{"formula": "α-quartz silicon dioxide", "sg": "P3_221, trigonal", "case": "zirconium–fluorine defect pair (Zr_Si–F_i), charge -1, atom: Zr with 4 O at 1.97 to 2.02 Å and 1 F at 2.01 Å, part of the defect", "xc": "r2SCAN meta-GGA", "ground-state Bader charge of Zr [e]": 2.68}
{"formula": "Al3Sc (scandium trialuminide)", "sg": "Pm-3m, cubic", "case": "Zr on Al's site at the antiphase boundary on (111), R = 1/2[1-10]", "xc": "r2SCAN meta-GGA", "net atomic charge of Zr from Bader analysis, site nearest the fault plane [e]": 0.48, "nearest-neighbour distance of Zr at the site closest to the fault plane [Å]": 2.852, "Bader charge of Zr far from the fault [e]": 0.52, "shortest bond length of Zr in the bulk-like region away from the fault [Å]": 2.889, "V_rel (far from the fault) [Å³]": 12.9}
{"formula": "hydroxylated monoclinic ZrO2(-111) surface (4.5 bridging OH/nm²)", "case": "surface Zr atom (bonded to 6 O, and to N of the adsorbate; 1.5 Å below the adsorbate-free surface's top heavy atom; one of 2 alike) beside the adsorbed product of the step O-H* + Hf(NMe2)4 → O-Hf(NMe2)3* + HNMe2, adsorbed at a surface density of 0.75 × 10¹⁴ per cm²", "xc": "r2SCAN on r2SCAN+rVV10 geometries", "remark": "the product may have lower forms", "Bader charge on Zr in the ground state [e]": 2.65, "Bader charge on Zr in the core-hole state, including the charge of the hole [e]": 2.67, "difference between the highest and lowest initial-state Zr 3d5/2 shifts of like atoms [eV]": 0.25}
{"formula": "Zr single atom on suspended monolayer h-BN containing a four-atom vacancy cluster (B + 3 nearest neighbours)", "case": "relaxed adsorption geometry", "xc": "r2SCAN+rVV10", "q_Bader(Zr) [e]": 1.45, "local magnetic moment on the Zr atom from Hirshfeld partitioning [μ_B]": 0.00, "total magnetization [μ_B]": 0, "distance of closest approach between Zr and B atoms [Å]": 2.39, "distance of closest approach between Zr and N atoms [Å]": 2.60}
{"formula": "amorphous ZrO2 capacitor with TiN(001) electrodes", "case": "Zr atom (bonded to 8 O at 2.08 to 2.57 Å; 5.4 Å into the amorphous ZrO2 from the electrode's outer plane) in a stack", "xc": "r2SCAN meta-GGA", "remark": "one small model of the interface; the stack has a lower, rebuilt form", "Bader charge on Zr in the ground state [e]": 2.68}
{"formula": "single Zr adatom on a free-standing pristine 1T-HfS2 monolayer", "case": "relaxed adsorption geometry", "xc": "r2SCAN+rVV10", "q_Bader(Zr) [e]": 1.50, "local magnetic moment on the Zr atom from Hirshfeld partitioning [μ_B]": 0.81, "total magnetization [μ_B]": 2, "distance of closest approach between Zr and S atoms [Å]": 2.42, "distance of closest approach between Zr and Hf atoms [Å]": 3.18}
{"formula": "hydroxylated α-Al2O3(0001) surface with 15.3 bridging OH groups per nm²", "case": "Zr atom (in C9H17N2Zr; bonded to 2 N and 5 C, and to 3 O of the surface) of the adsorbed product of the step O-H* + ZrCp(NMe2)3 → O-Zr(C5H5)(NMe2)2* + HNMe2, adsorbed at a surface density of 0.73 × 10¹⁴ per cm²", "xc": "r2SCAN on r2SCAN+rVV10 geometries", "remark": "the product may have lower forms", "Bader charge on Zr in the ground state [e]": 2.46, "Bader charge on Zr in the core-hole state, including the charge of the hole [e]": 2.35, "extra electrons in the adsorbate's Bader volumes with the core hole relative to the ground state (overestimate of charge transfer)": 0.30}
{"formula": "ordered Hf0.5Zr0.5O2", "sg": "Pc, monoclinic", "case": "substitutional silver on the hafnium site, polar orthorhombic phase, Hf and Zr in alternate (001) planes, charge -3, atom: Zr with 7 O at 1.99 to 2.35 Å, 3.6 Å from the defect", "xc": "r2SCAN meta-GGA", "ground-state Bader charge of Zr [e]": 2.64, "Zr Bader charge variation ΔQ with respect to the perfect lattice [e]": -0.03}
{"formula": "clean amorphous InGaZnO4 surface", "case": "Zr atom (bonded to 4 Cl, and to 2 O of the surface) of intact adsorbed ZrCl4, adsorbed at a surface density of 0.86 × 10¹⁴ per cm²", "xc": "r2SCAN on r2SCAN+rVV10 geometries", "remark": "one small patch, and a learned potential made the glass", "Bader charge on Zr in the ground state [e]": 2.50, "Bader charge on Zr in the core-hole state, including the charge of the hole [e]": 2.45, "extra electrons in the adsorbate's Bader volumes with the core hole relative to the ground state (overestimate of charge transfer)": 0.43}
{"formula": "Zr adatom on a free-standing 1H-TaS2 monolayer containing a single top-layer S vacancy", "case": "adsorbed from above", "xc": "rev-vdW-DF2", "q_Bader(Zr) [e]": 1.16, "local magnetic moment on the Zr atom from Hirshfeld partitioning [μ_B]": 0.00, "total magnetization [μ_B]": 0, "distance of closest approach between Zr and S atoms [Å]": 2.43, "distance of closest approach between Zr and Ta atoms [Å]": 2.84}
{"formula": "SiC (silicon carbide)", "sg": "P6_3mc, hexagonal", "case": "Zr on Si's site at the stacking fault (4,1) on (0001), 4H stacking, Zhdanov indices ordered towards the Si face, total charge 0 e", "xc": "r2SCAN (VASP)", "net atomic charge of Zr from Bader analysis, site nearest the fault plane [e]": 2.0, "minimum Zr–C separation for the site nearest the fault plane [Å]": 2.104, "Zr off-site displacement (site nearest the fault plane) [Å]": 0.01, "Bader charge of Zr far from the fault [e]": 2.0, "shortest nearest-neighbour distance d(Zr–C) at a site remote from the fault [Å]": 2.107, "off-center displacement of Zr far from the fault [Å]": 0.07}
{"formula": "one Zr atom on suspended single-layer 1H-NbS2 with two vertically aligned S vacancies, one per face", "case": "relaxed adsorption geometry", "xc": "rev-vdW-DF2", "q_Bader(Zr) [e]": 1.19, "local magnetic moment on the Zr atom from Hirshfeld partitioning [μ_B]": 0.00, "total magnetization [μ_B]": 0, "distance of closest approach between Zr and S atoms [Å]": 2.43, "distance of closest approach between Zr and Nb atoms [Å]": 2.80}
{"formula": "added Zr atom in a-TaN", "case": "largest-void insertion with ionic relaxation, mean of the per-site values", "xc": "r2SCAN meta-GGA", "remark": "a learned potential made the glass", "q_Bader(Zr) at the energy minimum [e]": 1.82, "VB(Zr), relaxed site [Å³]": 12.5, "atomic magnetic moment of Zr at a local energy minimum [μ_B]": 0.0, "separation of the zirconium atom from its closest neighbor in the relaxed state [Å]": 2.17}
{"formula": "AlN (aluminum nitride)", "sg": "F-43m, cubic", "case": "Zr on Al's site at the intrinsic stacking fault on (111), charge state +1", "xc": "r2SCAN (VASP)", "net atomic charge of Zr from Bader analysis, site nearest the fault plane [e]": 2.3, "minimum Zr–N separation for the site nearest the fault plane [Å]": 2.039, "Zr off-site displacement (site nearest the fault plane) [Å]": 0.05, "Bader charge of Zr far from the fault [e]": 2.3, "shortest nearest-neighbour distance d(Zr–N) at a site remote from the fault [Å]": 2.039, "off-center displacement of Zr far from the fault [Å]": 0.01}
{"formula": "bare RuAl(110) surface", "case": "Zr atom (bonded to 4 N, and to Al of the surface) of intact adsorbed Zr(NMe2)4, adsorbed at a surface density of 1.00 × 10¹⁴ per cm²", "xc": "r2SCAN on r2SCAN+rVV10 geometries", "Bader charge on Zr in the ground state [e]": 2.23, "Bader charge on Zr in the core-hole state, including the charge of the hole [e]": 1.97, "extra electrons in the adsorbate's Bader volumes with the core hole relative to the ground state (overestimate of charge transfer)": 0.93}
{"formula": "bare TiN(100) surface", "case": "Zr atom (bonded to 4 Cl, and to N of the surface) of intact adsorbed ZrCl4, adsorbed at a surface density of 0.86 × 10¹⁴ per cm²", "xc": "r2SCAN on r2SCAN+rVV10 geometries", "Bader charge on Zr in the ground state [e]": 2.08, "Bader charge on Zr in the core-hole state, including the charge of the hole [e]": 1.73, "extra electrons in the adsorbate's Bader volumes with the core hole relative to the ground state (overestimate of charge transfer)": 1.24}
{"formula": "ZrSiO4 (zirconium orthosilicate)", "sg": "I4_1/amd, tetragonal", "case": "hydrogen in an interstitial position, charge -1, atom: Zr with 8 O at 2.13 to 2.29 Å, 4.1 Å from the defect", "xc": "r2SCAN meta-GGA", "ground-state Bader charge of Zr [e]": 2.74, "Zr Bader charge variation ΔQ with respect to the perfect lattice [e]": -0.01}
{"formula": "uncovered (0001) face of ruthenium", "case": "Zr atom (bonded to 4 N, and to Ru of the surface) of intact adsorbed Zr(NMe2)4, adsorbed at a surface density of 0.99 × 10¹⁴ per cm²", "xc": "r2SCAN on r2SCAN+rVV10 geometries", "Bader charge on Zr in the ground state [e]": 2.18, "Bader charge on Zr in the core-hole state, including the charge of the hole [e]": 1.92, "extra electrons in the adsorbate's Bader volumes with the core hole relative to the ground state (overestimate of charge transfer)": 1.02}
{"formula": "bare MgO(100) surface", "case": "Zr atom (bonded to 4 Cl, and to O of the surface) of intact adsorbed ZrCl4, adsorbed at a surface density of 0.71 × 10¹⁴ per cm²", "xc": "r2SCAN on r2SCAN+rVV10 geometries", "remark": "a bond of the surface opens", "Bader charge on Zr in the ground state [e]": 2.40}
{"formula": "Rh", "sg": "Fm-3m", "case": "Zr on Rh's site at the coherent twin boundary on (111)", "xc": "r2SCAN meta-GGA", "net atomic charge of Zr from Bader analysis, site nearest the fault plane [e]": 1.71, "nearest-neighbour distance of Zr at the site closest to the fault plane [Å]": 2.719, "Bader charge of Zr far from the fault [e]": 1.72, "shortest bond length of Zr in the bulk-like region away from the fault [Å]": 2.71, "V_rel (far from the fault) [Å³]": 6.2}
{"formula": "amorphous HfO2 with 6.7 OH groups/nm²", "case": "Zr atom (bonded to 3 N and 5 C, and to O of the surface) of intact adsorbed ZrCp(NMe2)3, adsorbed at a surface density of 0.84 × 10¹⁴ per cm²", "xc": "r2SCAN on r2SCAN+rVV10 geometries", "remark": "one small patch, and a learned potential made the glass; a bond of the surface opens", "Bader charge on Zr in the ground state [e]": 2.36, "Bader charge on Zr in the core-hole state, including the charge of the hole [e]": 2.24, "extra electrons in the adsorbate's Bader volumes with the core hole relative to the ground state (overestimate of charge transfer)": 0.17}
{"formula": "Ir(111) surface with a 1/4 ML (2×2) oxygen overlayer in fcc hollow sites", "case": "Zr atom (bonded to 3 N and 5 C, and to O of the surface) of intact adsorbed ZrCp(NMe2)3, adsorbed at a surface density of 0.98 × 10¹⁴ per cm²", "xc": "r2SCAN on r2SCAN+rVV10 geometries", "Bader charge on Zr in the ground state [e]": 2.36, "Bader charge on Zr in the core-hole state, including the charge of the hole [e]": 2.17, "extra electrons in the adsorbate's Bader volumes with the core hole relative to the ground state (overestimate of charge transfer)": 0.83}
{"formula": "orthorhombic Hf0.5Zr0.5O2 sandwiched between two TiN(111) electrodes with 5.6 extra O/nm²", "case": "Zr atom (bonded to 7 O at 2.10 to 2.27 Å; 5.0 Å into the orthorhombic Hf0.5Zr0.5O2 from the electrode's outer plane that the polarization points towards) in a stack", "xc": "r2SCAN meta-GGA", "remark": "one small model of the interface; the oxide has a head-to-head domain wall", "Bader charge on Zr in the ground state [e]": 2.27}
{"formula": "Re", "sg": "P63/mmc", "case": "Zr on Re's site at the I2 stacking fault on (0001)", "xc": "r2SCAN meta-GGA", "net atomic charge of Zr from Bader analysis, site nearest the fault plane [e]": 1.55, "nearest-neighbour distance of Zr at the site closest to the fault plane [Å]": 2.838, "Bader charge of Zr far from the fault [e]": 1.51, "shortest bond length of Zr in the bulk-like region away from the fault [Å]": 2.825, "V_rel (far from the fault) [Å³]": 6.9}